Ba3Pt2Ag2Zn4 (P-3m1) by r2SCAN → worst-axis ρ_0λ 46.7 ×10⁻¹⁶ Ω m²
Y2Pd9In (No. 123) by r2SCAN → worst-axis ρ_0λ 34.0 ×10⁻¹⁶ Ω m²